Simulation summary

| Compound | Case | Functional | Remark | ε(+3/+1) − E$_{VBM}$, 4H-SiC [eV] | ε(+1/-1) − E$_{VBM}$, 4H-SiC [eV] |
|---|---|---|---|---|---|
| O on C's site with added H near the interface of nitrided SiO2 on the polar faces of 4H-SiC | interface 1 of nitrided SiO$_{2}$ on Si-face 4H-SiC (0001), 0.9 Å into the 4H-SiC | TASK | one site in one model; the same calculation in HSE06 missed its lab check | 0.34 | 2.35 |